r2SCAN gives MnTcN (P6₃mc) a shear modulus of 124 GPa and a Young's modulus of 306 GPa.
r2SCAN gives Li₂SrPbV₂O₈ (Pc) a shear modulus of 29 GPa and a Young's modulus of 73 GPa.